HSE06 hybrid DFT run on cubic Y2O3 [Ia-3], interstitial H next to interstitial O, charge 0, spin 1/2, about C1 symmetry, nucleus: Y with 6 O at 2.25 to 2.30 Å, 4.18 Å from the atom with the most spin (remark: this charge is never the stable one; the isotropic part lacks core polarization) finished: isotropic ⁸⁹Y hyperfine coupling a = -4.15 MHz, axial ⁸⁹Y hyperfine coupling b (A∥ = a + 2b) = -1.71 MHz
HSE06 hybrid DFT run on amorphous gallium zinc oxide (2:1 Ga:Zn) with one O replaced by N, at an O position whose bonds measured 1.80 and 1.84 Å to Ga and 2.13 Å to Zn before the defect was introduced (remark: a learned potential made the glass; not checked against measurements, and a related check on crystals missed; a single hole may be bound too weakly; one site in one model; includes a lasting rearrangement of the glass) finished: effective correlation energy U = 0.04 eV